Calculated properties

When a C_O center in hexagonal lanthanum(III) oxide (total magnetization (μB): 1 for q = +5, 0 for q = +4, metastable minimum for q = +5) is calculated with DD-r2SCAN (remark: it has rearranged away from the named sites; one charge is never the lowest (negative U); an unsure charge correction; the host itself traps this carrier about as well), the (5+/4+) charge transition level above the VBM is 1.04 eV and the (5+/4+) charge transition level below the CBM is 4.99 eV.